Q: What does DFT (PBEsol) give for H at the Σ5 (310)[001] symmetric tilt grain boundary in fcc Cu (one solute atom per 0.81 nm²) (remark: the same calculation in r2SCAN missed its lab check)?
A: The min E_seg vs. interstitial solute in bulk Cu (E_seg < 0: segregation favored) is -0.21 eV.